DFT results

Task: estimate the r2SCAN on HSE06 geometries result for N on O's site next to Si on Ga's site in InGaZnO4 (P2/m) (Ga and Zn ordered in rows, charge +1, spin 1/2, on the O site with 2 Ga and 2 Zn at a mean 2.03 Å, about C1 symmetry, nucleus: Ga with 4 O at 1.86 to 2.15 Å and 1 N at 1.99 Å, 1.99 Å from the atom with the most spin) (remark: the isotropic part lacks core polarization; in a test radical the isotropic part was over 25% off the all-electron value).
Answer: isotropic hf interaction constant a of ⁶⁹Ga -103 MHz and axial hyperfine coupling constant b of ⁶⁹Ga (with A∥ = a + 2b) -2.00 MHz

Q: What does DFT-HSE06 give for interstitial Ni in wurtzite GaN (P63mc) (charge +1, spin 1/2, about Cs symmetry, nucleus: Ga with 4 N at 1.90 to 2.04 Å and 1 Ni at 2.38 Å, 2.38 Å from the atom with the most spin) (remark: the isotropic part lacks core polarization)?
A: The isotropic hf interaction constant a of ⁶⁹Ga is -14.6 MHz and the axial hyperfine coupling constant b of ⁶⁹Ga (with A∥ = a + 2b) is 3.32 MHz.

Task: estimate the DFT-HSE06 result for a nitrogen interstitial defect (N_i) in beta-Ga2O3 (charge +2, spin 1/2, about C1 symmetry, nucleus: Ga with 6 O at 1.89 to 2.21 Å, 2.78 Å from the atom with the most spin) (remark: the isotropic part lacks core polarization).
Answer: isotropic hf interaction constant a of ⁶⁹Ga 35.6 MHz and axial hyperfine coupling constant b of ⁶⁹Ga (with A∥ = a + 2b) 2.00 MHz

Task: estimate the DFT-HSE06 result for an arsenic–gallium divacancy (V_As–V_Ga) in zincblende GaAs (charge -1, spin 1/2, about Cs symmetry, nucleus: Ga with 4 As at 2.46 Å, 4.03 Å from the atom with the most spin, mean of 2 alike) (remark: this charge is never the stable one; the isotropic part lacks core polarization).
Answer: isotropic hf interaction constant a of ⁶⁹Ga 78.5 MHz and axial hyperfine coupling constant b of ⁶⁹Ga (with A∥ = a + 2b) 4.59 MHz